Computed values

crystal	symmetry	case	theory	remark	result
B2CrGaO6	R-3	Si on the B site (Si_B), on 1 of 8 sublattice sites	PBEsol+U	-	total magnetic moment per cell 13 μ_B; largest local magnetic moment (spin contribution) 3.367 μ_B
MgSe4SiTl2(1 0 0) surface	I-42m	7.9 Å thick	AM05	-	computed minimum direct band gap 1.133 eV
Ga2MgTe4	I-4	Bi on the Mg site (Bi_Mg), on 1 of 5 sublattice sites	DFT-HSE06	doubtful: a missing or small moment may come from starting with too little spin, or none	computed widest band gap in the vicinity of the Fermi level 1.583 eV; computed electronic gap between occupied and empty levels 0.000 eV
Co2Si3V	R3m	-	DFT-PBEsol	-	enthalpy of formation -0.55 eV/atom
copper germanium telluride (Cu2GeTe3)	Cm	-	DFT-PBEsol	-	near-Fermi-level density of states (DOS, window half-width ≈ 0.4 eV) 0.235 states/eV per atom
HfNSnZr	P-6m2	neutral Sn on the Zr site (Sn_Zr), 32 atoms/cell	DFT-r2SCAN	-	near-Fermi-level density of states (DOS, window half-width ≈ 0.4 eV) 0.414 states/eV per atom
Y2GeAs	Cmcm	(001) surface, 7.9 Å film	DFT-r2SCAN	-	E_vac − EF 3.27 eV
CoCuNi	P4mm	-	DFT-r2SCAN	-	bulk modulus B 192 GPa
M'-type ytterbium tantalate	-	-	DFT-r2SCAN	-	minimum nearest-neighbour distance 1.875 Å
ordered In0.75Al0.25As0.75Sb0.25	Pm	neutral Al on the In site (Al_In) (next to 4 As), 32 atoms/cell	DFT-r2SCAN	-	average outward movement of the atoms coordinating the defect site -0.145 Å; displacement d_max of the most displaced host atom 0.146 Å
As2GdNi4	P42/mnm	-	SevenNet-l3i5 (machine-learned potential)	-	enthalpy of formation -0.65 eV/atom
GeMg2O8Sn2	C2/m	-	DFT-HSE06	-	volume per atom 11.7 Å³/atom
AuSn2	C2/c	Bi substituting for Sn, 1 in 16	rev-vdW-DF2	doubtful: it includes the strain energy of another functional's geometry	ΔE_sub 0.24 eV
Ca3GeNi7Si	R3m	-	DFT-r2SCAN	-	enthalpy of formation -0.33 eV/atom
Si5Ge3SnC	Cm	-	PET-OMAD-S (machine-learned potential)	-	bulk modulus B 85 GPa
B2FeMnSc	I-4m2	-	DFT (LDA)	doubtful: it includes the strain energy of another functional's geometry	enthalpy of formation -0.57 eV/atom